r2SCAN+rVV10 gives a free film of layered hexagonal (P63/mmc) ZnO (bare, from bulk and surface energies alone) (remark: this method missed its lab check; rough under about 2 nm) a thickness below which it is more stable than the wurtzite (P63mc) phase (at that phase's density) of 1.5 nm.